DFT results

| Crystal | Symmetry | Method | Result |
|---|---|---|---|
| V₅Mo₄Zn | #123 | DFT (r2SCAN) | intensity reflection coefficient at 450 nm 55 %; intensity reflection coefficient at 550 nm 58 %; intensity reflection coefficient at 633 nm 60 %; intensity reflection coefficient at 650 nm 61 % |
| K₄CePa₃O₁₂ | #229 | DFT (r2SCAN) | V_zz(K) -0.07 ×10²¹ V/m²; EFG asymmetry parameter η at the K site 0.00; K quadrupolar coupling magnitude 0.106 MHz; highest nuclear quadrupole resonance frequency of potassium 0.053 MHz; V_zz(Ce) 0.00 ×10²¹ V/m² |